DFT results

[HSE06] GeO2 (Fm-3m): calculated energy band gap = 1.21 eV [experimental value: GeO2 (rutile, P42/mnm): optical gap 5.35 eV (direct-allowed transition)]
[PBEsol] Rb2KAs (P63/mmc): calculated energy band gap = 0.00 eV
[PBEsol] IrGe2 (Fm-3m): calculated energy band gap = 0.00 eV
[PBEsol] Ta4Mo3 (I4/mmm), uniaxially strained by +1% along [100]: calculated energy band gap = 0.00 eV